{"compound": "Pd₅SnP", "space_group": "P4/mmm", "method": "r2SCAN meta-GGA", "D_calc [g/cm3]": 10.37, "average nearest-neighbour interatomic distance [Å]": 2.531, "cell length a [Å]": 3.956, "c [Å]": 6.978, "mean bond length between the Sn site and its 12 nearest neighbours [Å]": 2.849}
{"compound": "ScZr₄Mg", "space_group": "Cmmm", "method": "DFT (PBEsol)", "D_calc [g/cm3]": 5.390, "average nearest-neighbour interatomic distance [Å]": 3.046, "cell length a [Å]": 4.608, "lattice constant b [Å]": 14.49, "c [Å]": 4.007, "mean bond length between the Mg site and its 12 nearest neighbours [Å]": 3.207}
{"compound": "Na₄Zn", "space_group": "I4/mmm", "method": "DFT (PBEsol)", "D_calc [g/cm3]": 1.733, "average nearest-neighbour interatomic distance [Å]": 3.286, "cell length a [Å]": 3.532, "c [Å]": 24.17, "average distance from the Na site to the atoms in its nearest-neighbour shell [Å]": 3.573}
{"compound": "Be₃ZnSe₃Te", "space_group": "Pm", "method": "r2SCAN meta-GGA", "D_calc [g/cm3]": 4.757, "average nearest-neighbour interatomic distance [Å]": 2.313, "cell length a [Å]": 6.299, "lattice constant b [Å]": 3.805, "c [Å]": 6.653, "conventional-cell β [deg]": 90.33}
{"compound": "CuSnAs₂", "space_group": "I-42d", "method": "r2SCAN meta-GGA", "D_calc [g/cm3]": 5.794, "average nearest-neighbour interatomic distance [Å]": 2.429, "cell length a [Å]": 5.741, "c [Å]": 11.55, "mean Sn–neighbor distance (4 nearest neighbors) [Å]": 2.640}
{"compound": "TaRhAu₂", "space_group": "P4/mmm", "method": "r2SCAN meta-GGA", "D_calc [g/cm3]": 17.15, "average nearest-neighbour interatomic distance [Å]": 2.844, "cell length a [Å]": 4.057, "c [Å]": 3.987, "mean bond length between the Au site and its 12 nearest neighbours [Å]": 2.852}
{"compound": "CaCu2P4", "space_group": "I4/mmm", "method": "r2SCAN meta-GGA", "D_calc [g/cm3]": 3.861, "average nearest-neighbour interatomic distance [Å]": 2.364, "cell length a [Å]": 6.834, "c [Å]": 5.361, "mean bond length between the Cu site and its 4 nearest neighbours [Å]": 2.282}
{"compound": "Cd2SeTe", "space_group": "P4/mmm", "method": "r2SCAN meta-GGA", "D_calc [g/cm3]": 6.986, "average nearest-neighbour interatomic distance [Å]": 2.948, "cell length a [Å]": 4.169, "c [Å]": 5.901, "mean bond length between the Cd site and its 6 nearest neighbours [Å]": 2.949}